Simulation summary

Q: What does r2SCAN+rVV10//rev-vdW-DF2 give for SiHCl<sub>3</sub> adsorbate on the Si-terminated (011) surface of PtSi (axis setting b < a < c) precovered with 17.7 Pt atoms per nm² (1.58 nm² cell) (remark: the same calculation in rev-vdW-DF2 missed its lab check on clean surfaces; an adsorbed state may be short-lived; it may split as it lands)?
A: The adsorption energy (negative if bound) is -0.83 eV.

Task: estimate the r2SCAN+rVV10//rev-vdW-DF2 result for Ru(CO)<sub>5</sub> adsorbed on the Ru(0001) surface precovered with 5.0 × 10^14 O atoms/cm² (1.59 nm² cell) (remark: the same calculation in rev-vdW-DF2 missed its lab check on clean surfaces; a ligand is bound by another atom than usual; an adsorbed state may be short-lived).
Answer: adsorption energy (negative if bound) -4.37 eV

Q: What does rev-vdW-DF2 give for (CH3)2Si[N(CH3)2]2 adsorbed on clean Al(111) (coverage 0.91 per nm², intact) (remark: the same calculation in r2SCAN+rVV10 missed its lab check)?
A: The adsorption energy (negative if bound) is -0.71 eV.

Q: What does HSE06-D3//r2SCAN+rVV10 give for Hf(NEtMe)4 adsorbed on fluorinated bixbyite In2O3(111), with 3.4 bridging F per nm² (coverage 0.56 per nm², intact) (remark: not checked against measurements; a bond of the surface opens)?
A: The adsorption energy (negative if bound) is -2.94 eV.

Q: What does r2SCAN+rVV10//rev-vdW-DF2 give for Al(iPr-amd)I2 adsorbed on Al-terminated Ni2Al3(10-11) (iPr-amd: N,N'-diisopropylacetamidinate) (remark: the same calculation in rev-vdW-DF2 missed its lab check; some starts fell apart, so it may be short-lived)?
A: The adsorption energy (negative if bound) is -2.15 eV and the formation energy (against Al(s), CH4(g), NH3(g), HI(g) and H2(g)) is 1.83 eV.

Task: estimate the rev-vdW-DF2//r2SCAN+rVV10 result for H2 adsorbed on aminated monoclinic HfO2(001), with 3.8 bridging NH2 and 3.8 bridging OH per nm² (coverage 0.95 per nm², intact) (remark: not checked against measurements; the surface is metastable, as it has a lower form).
Answer: adsorption energy (negative if bound) -0.09 eV

Q: What does r2SCAN+rVV10//rev-vdW-DF2 give for NiCp2 adsorbed on Ni/Si-terminated NiSi(111) precovered with 7.8 Ni per nm² (1.54 nm² cell) (remark: the same calculation in rev-vdW-DF2 missed its lab check on clean surfaces; an adsorbate's ring lies on the surface, and has nearly left its metal)?
A: The adsorption energy (negative if bound) is -3.37 eV.

Q: What does optB88-vdW//rev-vdW-DF2 give for SiH3CH3 adsorbed on Si-terminated C54-TiSi2(111) precovered with 15.4 F per nm² (1.36 nm² cell) (remark: the same calculation in rev-vdW-DF2 missed its lab check on clean surfaces; the surface itself rearranges; the layer rearranges into a lower form than its reference; the layer has a lower arrangement that the search missed; may include a further rebuilding of the surface)?
A: The adsorption energy (negative if bound) is -0.38 eV.

Q: What does HSE06-D3//r2SCAN+rVV10 give for SiH<sub>2</sub>Cl<sub>2</sub> adsorbate on chlorinated α-Al<sub>2</sub>O<sub>3</sub>(0001) with σ(terminal Cl) = 5.1 nm⁻² and σ(bridging OH) = 5.1 nm⁻² (coverage 0.73 per nm², intact) (remark: not checked against measurements)?
A: The adsorption energy (negative if bound) is -0.27 eV.

Q: What does optB88-vdW//rev-vdW-DF2 give for adsorbed Ru(CO)<sub>5</sub> on the aluminum-terminated (100) surface of RuAl already bearing 6.2 CH<sub>3</sub> per square nanometer (1.61 nm² cell) (remark: the same calculation in rev-vdW-DF2 missed its lab check on clean surfaces)?
A: The adsorption energy (negative if bound) is -0.84 eV and the change in adsorption energy from the clean surface (positive if weaker) is 1.32 eV.

Q: What does r2SCAN+rVV10//rev-vdW-DF2 give for MoCp(CO)2(NO) adsorbed on Mo(321) precovered with 6.6 CO per nm² (1.67 nm² cell) (remark: the same calculation in rev-vdW-DF2 missed its lab check on clean surfaces)?
A: The adsorption energy (negative if bound) is -5.51 eV.

Q: What does RPBE//rev-vdW-DF2 give for SiCl4 adsorbed on Si-terminated tetragonal WSi2(112) precovered with 7.2 N per nm² (1.24 nm² cell) (remark: the same calculation in rev-vdW-DF2 missed its lab check on clean surfaces; the surface itself rearranges)?
A: The adsorption energy (negative if bound) is 0.28 eV and the change in adsorption energy from the clean surface (positive if weaker) is 0.06 eV.

Q: What does RPBE//rev-vdW-DF2 give for SiH3CH3 adsorbed on Si-terminated NbSi2(10-12) precovered with 6.5 Br per nm² (1.53 nm² cell) (remark: the same calculation in rev-vdW-DF2 missed its lab check on clean surfaces; the surface itself rearranges; an adsorbed state may be short-lived)?
A: The adsorption energy (negative if bound) is 0.19 eV.

Q: What does rev-vdW-DF2//r2SCAN+rVV10 give for HBr adsorbed on bare GaP(110) (coverage 0.80 per nm², intact) (remark: the same calculation in r2SCAN+rVV10 missed its lab check; at best metastable, as a reacted form is lower in r2SCAN+rVV10)?
A: The adsorption energy (negative if bound) is -0.36 eV.

Task: estimate the r2SCAN+rVV10//rev-vdW-DF2 result for ScCp2Cl adsorbed on Al/Sc-terminated Al3Sc(111) precovered with 15.3 Al per nm² (2.03 nm² cell) (remark: the same calculation in rev-vdW-DF2 missed its lab check on clean surfaces; the surface itself rearranges; the layer rearranges into a higher form than its reference, and a lower one may exist).
Answer: adsorption energy (negative if bound) -1.57 eV

Q: What does r2SCAN+rVV10//rev-vdW-DF2 give for atomic chlorine on the cobalt/silicon-terminated CoSi(100) surface precovered with iodine at 5.1 atoms/nm² (1.17 nm² cell) (remark: the same calculation in rev-vdW-DF2 missed its lab check on clean surfaces; the layer rearranges into a higher form than its reference, and a lower one may exist; the search may have missed a lower arrangement of the layer; the slab's lower magnetic state isn't used)?
A: The adsorption energy (negative if bound) is -2.35 eV and the change in adsorption energy from the clean surface (positive if weaker) is 1.20 eV.

Task: estimate the r2SCAN+rVV10//rev-vdW-DF2 result for adsorbed SiH<sub>3</sub>N(CH<sub>3</sub>)<sub>2</sub> on the silicon-terminated (110) surface of Mo<sub>3</sub>Si already bearing 3.7 PF<sub>3</sub> per square nanometer (1.35 nm² cell) (remark: the same calculation in rev-vdW-DF2 missed its lab check on clean surfaces; the layer rearranges into a higher form than its reference, and a lower one may exist).
Answer: adsorption energy (negative if bound) -1.64 eV and change in adsorption energy from the clean surface (positive if weaker) 0.82 eV

Q: What does RPBE//rev-vdW-DF2 give for atomic Cl adsorbed on Si-terminated CoSi2(111) precovered with 10.8 H per nm² (1.12 nm² cell) (remark: the same calculation in rev-vdW-DF2 missed its lab check on clean surfaces)?
A: The adsorption energy (negative if bound) is -3.15 eV and the change in adsorption energy from the clean surface (positive if weaker) is -0.40 eV.

Q: What does RPBE//rev-vdW-DF2 give for Al(CH<sub>3</sub>)<sub>3</sub> on Al/Rh-terminated RhAl(110) at an initial Al adatom coverage of 15.8 × 10¹⁴ cm⁻² (1.01 nm² cell) (remark: the same calculation in rev-vdW-DF2 missed its lab check on clean surfaces)?
A: The adsorption energy (negative if bound) is -0.26 eV and the change in adsorption energy from the clean surface (positive if weaker) is 0.16 eV.

Q: What does optB88-vdW//rev-vdW-DF2 give for Si<sub>2</sub>H<sub>6</sub> adsorbed on Rh(111) precovered with hexafluoroacetylacetonate at 1.3 per nm² (1.57 nm² cell, hfac: hexafluoroacetylacetonate) (remark: the same calculation in rev-vdW-DF2 missed its lab check on clean surfaces; it may split as it lands)?
A: The adsorption energy (negative if bound) is -0.32 eV.

Task: estimate the ωB97M-V//r2SCAN+rVV10 result for CF2 adsorbed on bare tetragonal SrTiO3(001), SrO-ended (coverage 0.83 per nm², intact) (remark: not checked against measurements; partly dissociated, with a bond stretched by over 18%; the real surface's reconstruction is left out; at best metastable, as a reacted form is lower in r2SCAN+rVV10).
Answer: adsorption energy (negative if bound) -2.88 eV

Task: estimate the optB88-vdW//rev-vdW-DF2 result for Ni(CO)<sub>4</sub> on Al/Ni-terminated NiAl(110) in the presence of preadsorbed C<sub>2</sub>H<sub>5</sub> (4.3 × 10¹⁴ cm⁻²) (0.94 nm² cell) (remark: the same calculation in rev-vdW-DF2 missed its lab check on clean surfaces; the layer rearranges into a higher form than its reference, and a lower one may exist).
Answer: adsorption energy (negative if bound) -0.85 eV and change in adsorption energy from the clean surface (positive if weaker) 0.81 eV

Task: estimate the RPBE//rev-vdW-DF2 result for the SiI<sub>3</sub>N(CH<sub>3</sub>)<sub>2</sub>/HfSi(210) adsorption system (Si-terminated surface, crystal axes chosen so that b < c < a) (remark: the same calculation in rev-vdW-DF2 missed its lab check; an adsorbate has partly split; some starts fell apart, so it may be short-lived).
Answer: adsorption energy (negative if bound) -0.78 eV and formation energy (against CH4(g), NH3(g), SiH4(g), HI(g) and H2(g)) -0.57 eV

Task: estimate the r2SCAN+rVV10//rev-vdW-DF2 result for CH3 adsorbed on Si-terminated MnP-type RhSi(011) (axes b < a < c) precovered with 4.4 PF3 per nm² (1.58 nm² cell) (remark: the same calculation in rev-vdW-DF2 missed its lab check on clean surfaces).
Answer: adsorption energy (negative if bound) -2.36 eV and change in adsorption energy from the clean surface (positive if weaker) 0.22 eV

Task: estimate the r2SCAN+rVV10 result for CH<sub>4</sub> adsorbed on β-Si<sub>3</sub>N<sub>4</sub>(0001) bearing 6.0 Si–H bonds and 6.0 NH groups per nm² (coverage 0.67 per nm², intact) (remark: not checked against measurements).
Answer: adsorption energy (negative if bound) -0.17 eV

Task: estimate the rev-vdW-DF2 result for the CH<sub>2</sub>CH<sub>2</sub>CH<sub>2</sub>CH<sub>2</sub>CHCH ring adsorbed on Ir(100) (remark: this method missed its lab check).
Answer: adsorption energy (negative if bound) -1.78 eV and formation energy (against CH4(g) and H2(g)) 3.44 eV

Task: estimate the HSE06-D3//r2SCAN+rVV10 result for HfCp(NMe2)3 adsorbed on Ge(100)-(2×1), with one OH and one H on each dimer, and every OH on the same side of the row (coverage 0.78 per nm², intact) (remark: not checked against measurements; partly dissociated, with a bond stretched by over 18%; at best metastable, as a reacted form is lower in r2SCAN+rVV10).
Answer: adsorption energy (negative if bound) -1.08 eV

Task: estimate the RPBE-D3//r2SCAN+rVV10 result for B<sub>2</sub>H<sub>6</sub> adsorbed on a free-standing hexagonal BN monolayer (coverage 0.74 per nm², intact) (remark: not checked against measurements).
Answer: adsorption energy (negative if bound) -0.23 eV

Q: What does RPBE-D3//r2SCAN+rVV10 give for InMe3 adsorbed on α-quartz SiO2(10-10) with 7.6 vicinal silanols per nm² (coverage 0.76 per nm², intact) (remark: the same calculation in r2SCAN+rVV10 missed its lab check)?
A: The adsorption energy (negative if bound) is -0.53 eV.

Q: What does rev-vdW-DF2 give for NH3 adsorbed on Sc/Si-terminated ScSi(010) (axes c < a < b) (remark: this method missed its lab check)?
A: The adsorption energy (negative if bound) is -1.03 eV.

Task: estimate the r2SCAN+rVV10 result for C<sub>2</sub>H<sub>4</sub> on hydroxylated β-Ga<sub>2</sub>O<sub>3</sub>(010) carrying 5.8 on-top and 5.8 bridging OH groups per square nanometre (coverage 0.73 per nm², intact) (remark: not checked against measurements).
Answer: adsorption energy (negative if bound) -0.42 eV

Q: What does rev-vdW-DF2 give for SiH(NMe2)3 adsorbed on W(110), with half a layer of O in threefold hollows (2×1) (coverage 0.88 per nm², intact) (remark: not checked against measurements; at best metastable, as a reacted form is lower in r2SCAN+rVV10)?
A: The adsorption energy (negative if bound) is -1.04 eV.